Calculated properties

HSE06 hybrid DFT predicts that monoclinic Ni8Co4Mn(1 0 0) surface [C2/m, monoclinic] (3.9 Å thick layer) has a work function Φ of 3.8 eV.

SevenNet-0 (machine-learned potential) gives the (001) surface of Ti2Pd5 [C2/c] (10.6 Å film) (remark: doubtful) a surface energy σ of 1.4 J/m².